Calculated properties

Compound & System & Method & Remark & Result \\
\hline
wz-AlN with a cation-site Sc concentration of 8.33% & (0001) layer under equibiaxial strain of -2%, one Al44Sc4N48 special quasi-random cell, domain-wall-free polarity inversion through the h-BN-like layered structure & HSE06 on r2SCAN+rVV10 geometries & not checked against measurements & energy barrier for polarization reversal 542.9 meV per formula unit \\
Sc-substituted polar orthorhombic Hf0.5Zr0.5O2 with Sc on 6.25% of cation sites and 1.56% of the O sites vacant to compensate it & (001) epitaxial film, biaxial strain of +1%, alloy modelled by one Hf15Zr15Sc2O63 SQS, spatially uniform switching where the spacer layers turn polar and the polar layers turn into spacers & DFT-PBEsol & not checked against measurements & energy barrier for polarization reversal 32.4 meV per formula unit; energy of the switched state referenced to the as-built state, dopants staying on the same sites 10.2 meV per formula unit; c-axis spontaneous polarization, half the polarization change on switching 47.2 μC/cm2 \\
zinc- and silicon-codoped wurtzite AlN, with 8.33% and 8.33% of cation sites occupied, respectively & (0001) layer under equibiaxial strain of +2%, one Al40Zn4Si4N48 special quasi-random cell, domain-wall-free polarity inversion through the h-BN-like layered structure & r2SCAN+rVV10 & not checked against measurements & energy barrier for polarization reversal 314.7 meV per formula unit; energy of the switched state referenced to the as-built state, dopants staying on the same sites 0.8 meV per formula unit; c-axis spontaneous polarization, half the polarization change on switching 127.4 μC/cm2 \\
wurtzite AlN with In on 33.3% of the cation sites & (0001) film at 0% biaxial strain, one quasi-random Al32In16N48 cell, lowest unconstrained path found for polarization reversal in 48 formula units & DFT-r2SCAN & not checked against measurements & energy barrier for polarization reversal 89.2 meV per formula unit \\